First-principles data

rhombohedral ordered In0.75Ga0.25As0.75Sb0.25 [R3m, #160], germanium replacing gallium (Ge_Ga), site fraction 1/4
functional: DFT (LDA)
remark: doubtful: it includes the strain energy of another functional's geometry
substitutional energy: 0.9 eV

monoclinic As2Ca2Pt [C2/m, #12], (110) surface plane, 7.9 Å thick film
functional: DFT-r2SCAN
average nearest-neighbor distance: 2.596 Å
film thickness t from the outermost nuclear positions: 6.801 Å
shortest nearest-neighbor distance: 2.370 Å

rhombohedral CN3S3Sc8 [R-3m, #166]
functional: DFT-r2SCAN
unit-cell parameter a: 6.708 Å
unit-cell parameter c: 17.38 Å

tetragonal SnTaTi2 [P4/mmm, #123]
functional: DFT-HSE06
remark: doubtful: it includes the strain energy of another functional's geometry
formation energy per atom: -0.3 eV/atom

monoclinic BeCs2O2 [C2/m, #12]
functional: SG4
harmonic average of the effective mass of holes over crystal directions: 4.413 m_e

orthorhombic ordered Hf0.25Zr0.25Ti0.5Si2 [Pmm2, #25], neutral titanium-site vacancy (V_Ti) (site 1 of 2), relative to the pure elements, supercell of 48 atoms
functional: PET-OMat-S (machine-learned potential)
E_f: 3.0 eV

orthorhombic In3Zr5 [Fmmm, #69], (110) surface plane, 10.2 Å thick film
functional: DFT-r2SCAN
N(E) within ~0.2 eV of EF: 1.175 states/eV per atom

orthorhombic ordered Sn0.375Ge0.25Si0.375 [Pmm2, #25], neutral silicon antisite on the tin site (Si_Sn) (site 2 of 3), relative to the pure elements, supercell of 32 atoms
functional: WC
E_f: 0.0 eV

MnIr2Al4, (0001) film, about 13 Å thick (on the ordered crystal's own axes), with Sn for the outermost Al
functional: DFT (LDA)
magnetic moment per atom: 0.4 μB per atom

orthorhombic Al12MoTiW2 [Pmm2, #25], neutral molybdenum antisite on the tungsten site (Mo_W) (site 2 of 2), supercell size: 32 atoms
functional: r²SCAN+SOC
N(E) within ~0.4 eV of EF: 0.360 states/eV per atom

rhombohedral O6TiV3 [R3, #146]
functional: DFT-r2SCAN
maximum local spin moment: 2.142 Bohr magnetons
ΔE_mix vs. R-3c V2O3 and R-3c Ti2O3: -36.06 meV/atom

tetragonal LaP2Rh2 [P4/nmm, #129], (100) surface plane, 8.3 Å thick film
functional: DFT-r2SCAN
work function Φ: 3.9 eV

ordered MoSe1.6Te0.4, neutral tellurium antisite on the selenium site (Te_Se) (site 4 of 8) in a sheet, supercell size: 30 atoms
functional: DFT (LDA)
remark: doubtful
E_vac − E_CBM: 3.9 eV

orthorhombic CdPb4S5 [Immm, #71], (100) surface plane, 8.2 Å thick film
functional: vdW-DF2
remark: doubtful: the cells may differ in a second way, such as a distortion that only some of them made, so their differences needn't come from the stated change
theoretical smallest direct gap: 1.243 eV

tetragonal Hf5Te4 [I4/m, #87], (110) surface plane, 15.0 Å thick film
functional: HSE03
theoretical bandgap: 0.0 eV

tetragonal La2MgNi4Sb3 [P-4m2, #115], neutral lanthanum-site vacancy (V_La), relative to the pure elements, supercell of 30 atoms
functional: DFT-r2SCAN
E_f: 4.0 eV

tetragonal Cu4MnSc5 [P4/mmm, #123], (110) surface plane, 9.0 Å thick film
functional: DFT-HSE06
N(E) within ~0.2 eV of EF: 0.634 states/eV per atom
spin polarization near the Fermi level: -4.28 %
maximum local spin moment: 4.170 Bohr magnetons

monoclinic Pd3PtSi4 [Pm, #6]
functional: AM05
N(E) within ~0.4 eV of EF: 0.277 states/eV per atom

ZrNbO4 [C2/m], (001) surface, 6.4 Å film
functional: MACE-MPA-0 (machine-learned potential)
surface energy per unit area: 0.6 J/m²

tetragonal ordered Ge0.4Si0.6 [I-4m2, #119], neutral germanium-site vacancy (V_Ge) (next to 2 Ge and 2 Si), Si-rich limit, 50-atom supercell
functional: DFT-r2SCAN
E_f: 3.4 eV

tetragonal AsBe2PSr [I4mm, #107], (100) surface plane, 7.4 Å thick film
functional: DFT-PBEsol
remark: doubtful: the cells may differ in a second way, such as a distortion that only some of them made, so their differences needn't come from the stated change
IP: 4.4 eV

orthorhombic AlLaSe2 [Pmc21, #26]
functional: PET-OMat-S (machine-learned potential)
mean atomic volume: 25 A^3/atom

hexagonal Ga2PdPtZr2 [P-6m2, #187]
functional: DFT-r2SCAN
mean atomic volume: 17 A^3/atom

tetragonal BaNb4O6 [P4/mmm, #123], lead replacing niobium (Pb_Nb) (5-fold site), dopant: Pb, 25%
functional: DFT-HSE06
N(E) within ~0.4 eV of EF: 0.093 states/eV per atom